First-principles data

r2SCAN on HSE06 geometries gives B_Si-Cu_i in low quartz (SiO2) (spin-1/2 center with charge -1 and roughly C2 symmetry) (remark: this charge is never the stable one) a combined contribution of all boron atoms to the net spin magnetisation of 0.00 electrons, a combined contribution of all copper atoms to the net spin magnetisation of 0.33 electrons, a combined contribution of all oxygen atoms to the net spin magnetisation of 0.45 electrons and a combined contribution of all silicon atoms to the net spin magnetisation of 0.22 electrons. LAK on r2SCAN geometries gives an In atom (bonded to 6 O; 2.63 Å from the defect) at interstitial H (charge -1; as a hydroxyl; nearest metals Zn at 2.4 Å, Zn at 2.5 Å, Zn at 2.6 Å, In at 2.6 Å and Ga at 2.8 Å) in amorphous InGaZnO4 (remark: such values missed their lab check, which had only other elements; a learned potential made the glass; it may ionize in a larger cell; metals trap two of the electrons, and in HSE06 such forms are almost never as stable as charge +1) a ¹¹⁵In nuclear quadrupole coupling constant (C_Q) of 184 MHz. HSE06 on r2SCAN geometries predicts that an In atom (neighbours O at 2.05, 2.13, 2.15, 2.17 and 2.23 Å; nearest metal Ga at 2.89 Å; 2.36 Å from the defect) at an O vacancy (charge +1; the missing O was bonded to 3 In and 1 Ga; nearest metals Ga at 1.8 Å, In at 2.4 Å, In at 2.4 Å, In at 2.5 Å and Ga at 3.6 Å) in amorphous In-Ga-Zn oxide (In:Ga:Zn = 2:1:2) (remark: a learned potential made the glass; this form is never the stable one in HSE06) has a l = 0 component of the spin population in the atom's PAW augmentation sphere of 0.003 electrons, a p component of the local spin magnetization in the PAW sphere of 0.001 electrons and a spin-up minus spin-down d occupation in the atom's PAW sphere of 0.002 electrons. HSE06 on r2SCAN geometries gives an In atom (bonded to 5 O; 2.97 Å from the defect) at an O vacancy holding two H (charge 0; as two H on metals; the missing O was bonded to 2 Ga and 1 Zn; nearest metals Ga at 1.9 Å, Zn at 1.9 Å, Ga at 2.2 Å, Ga at 2.8 Å and In at 3.6 Å) in amorphous In-Ga-Zn oxide (In:Ga:Zn = 2:1:1) (remark: such values missed their lab check, which had only other elements; a learned potential made the glass; includes a lasting rearrangement of the glass) a ¹¹⁵In nuclear quadrupole coupling constant (C_Q) of 196 MHz.